First-principles data

amorphous InGaZnO4, O atom (bonded to 1 In, 1 Ga and 1 Zn; to 3 In, 1 Ga and 1 Zn without the defect; 2.39 Å from the defect) at an O vacancy (charge +2; the missing O was bonded to 2 In and 1 Zn; nearest metals Zn at 2.1 Å, In at 2.2 Å, In at 2.4 Å, Ga at 3.1 Å and Ga at 3.4 Å) by LAK on r2SCAN geometries (remark: such values missed their lab check; a learned potential made the glass) -> C_Q(¹⁷O) 2.87 MHz